DFT results

When slip on (001) with slip vector [110] in rhodium silicide (RhSi) in P2_13 (interlayer distance across the slip plane: 1.43 Å) is calculated with LDA on r²SCAN geometries (remark: not checked against measurements), the unstable stacking fault energy (relaxed only along the normal) is 2308 mJ/m². We ran r2SCAN meta-GGA on slip by 1/2[10-1] on the (111) plane in Au1 Cu1 in P4/mmm (remark: not checked against measurements) and found that its unstable stacking fault energy (also relaxed sideways) is 204 mJ/m² and its fraction of the slip at the energy's maximum (also relaxed sideways) is 0.65. When slip by 1/3[1-100] on the (0001) plane in cadmium sulphide (CdS) in P6_3mc (glide set) is calculated with r2SCAN meta-GGA (remark: not checked against measurements), the unstable stacking fault energy (relaxed only along the normal) is 626 mJ/m², the fraction of the slip at the energy's maximum (relaxed only along the normal) is 0.5, the greatest restoring stress (relaxed only along the normal) is 8.63 GPa and the fault energy after the whole slip (relaxed only along the normal) is 15.2 mJ/m². When slip by 1/3[-12-10] on the (10-10) plane in gallium(III) nitride (GaN) in P6_3mc (slip plane between atomic planes 1.84 Å apart, p = 2×10²⁰ cm⁻³) is calculated with r2SCAN meta-GGA (remark: not checked against measurements), the unstable stacking fault energy (relaxed only along the normal) is 2529 mJ/m², the fraction of the slip at the energy's maximum (relaxed only along the normal) is 0.5 and the greatest restoring stress (relaxed only along the normal) is 26.13 GPa. When slip by 1/2[1-10] on the (110) plane in nickel disilicide (NiSi2) in Fm-3m (interlayer distance across the slip plane: 1.90 Å) is calculated with r2SCAN meta-GGA (remark: not checked against measurements), the unstable stacking fault energy (relaxed only along the normal) is 1585 mJ/m², the fraction of the slip at the energy's maximum (relaxed only along the normal) is 0.5 and the greatest restoring stress (relaxed only along the normal) is 15.85 GPa. We ran RPBE on r²SCAN geometries on slip by 1/3[2-1-10] on the (01-11) plane in zirconium diboride (ZrB2) in P6/mmm (interlayer distance across the slip plane: 1.45 Å) (remark: not checked against measurements) and found that its unstable stacking fault energy (relaxed only along the normal) is 3890 mJ/m². When slip by 1/2[1-10] on the (111) plane in zinc(II) selenide (ZnSe) in F-43m (on the shuffle plane) is calculated with r2SCAN meta-GGA (remark: not checked against measurements), the unstable stacking fault energy (relaxed only along the normal) is 866 mJ/m², the fraction of the slip at the energy's maximum (relaxed only along the normal) is 0.5 and the greatest restoring stress (relaxed only along the normal) is 7.25 GPa. We ran HSE06 on r²SCAN geometries on slip by 1/6[11-2] on (111) in Si in Fd-3m (in the glide set, under 2% tensile biaxial strain in the plane) (remark: not checked against measurements) and found that its unstable stacking fault energy (relaxed only along the normal) is 1886 mJ/m² and its fault energy after the whole slip (relaxed only along the normal) is 72.2 mJ/m². We ran PBEsol on r²SCAN geometries on slip by 1/2[110] on the (001) plane in hafnium mononitride (HfN) in Fm-3m (remark: not checked against measurements) and found that its unstable stacking fault energy (relaxed only along the normal) is 2573 mJ/m². When slip by [001] on (110) in RhAl in Pm-3m (under 2% compressive biaxial strain in the plane) is calculated with PBEsol on r²SCAN geometries (remark: not checked against measurements), the unstable stacking fault energy (relaxed only along the normal) is 1515 mJ/m². When slip by 1/3[2-1-10] on the (0001) plane in indium(III) arsenide (InAs) in P6_3mc (on the shuffle plane) is calculated with r2SCAN meta-GGA (remark: not checked against measurements), the unstable stacking fault energy (relaxed only along the normal) is 865 mJ/m², the fraction of the slip at the energy's maximum (relaxed only along the normal) is 0.5 and the greatest restoring stress (relaxed only along the normal) is 6.71 GPa. We ran r2SCAN meta-GGA on slip by 1/2[1-10] on the (111) plane in metallic lead (Pb) in Fm-3m (remark: not checked against measurements) and found that its unstable stacking fault energy (also relaxed sideways) is 48.8 mJ/m² and its fraction of the slip at the energy's maximum (also relaxed sideways) is 0.65. When slip by 1/2[1-10] on the (110) plane in iridium (Ir) in Fm-3m is calculated with PBEsol on r²SCAN geometries (remark: not checked against measurements), the unstable stacking fault energy (relaxed only along the normal) is 1509 mJ/m². When slip by 1/2[1-10] on the (110) plane in elemental silver (Ag) in Fm-3m is calculated with PBEsol on r²SCAN geometries (remark: not checked against measurements), the unstable stacking fault energy (relaxed only along the normal) is 503 mJ/m². When slip by 1/2[1-11] on the (110) plane in iron monoaluminide (FeAl) in Pm-3m is calculated with RPBE on r²SCAN geometries (remark: not checked against measurements), the unstable stacking fault energy (also relaxed sideways) is 744 mJ/m². We ran LDA on r²SCAN geometries on slip on (101) with slip vector [010] in titanium disilicide (TiSi2) in Fddd (cut between planes with d = 1.04 Å, axes chosen so that c > a > b) (remark: not checked against measurements) and found that its unstable stacking fault energy (relaxed only along the normal) is 2992 mJ/m².